Simulation summary

crystal & symmetry & system & measured & method & result \\
\hline
LaYO3 & Cm & - & - & a learned potential & height above the crystal of the lowest other structure that a search finds, as a learned potential, and not DFT, relaxes both -17 meV per atom \\
EuMg2H6 & P4/mmm & - & - & r2SCAN+U, with Eu²⁺ and U = 5 eV & position of the lowest empty 4f level by r2SCAN+U 10.8 eV; position of the highest filled 4f level by r2SCAN+U 0.6 eV \\
MgGa2O4 & P4122 & no spin & - & r2SCAN+U & volume 10 Å³/atom \\
Sr2GeS4 & P21/m & - & density = 3.51 g/cm³ (monoclinic) & r2SCAN meta-GGA & density 3.52 g/cm³; cohesive energy 4.39 eV/atom \\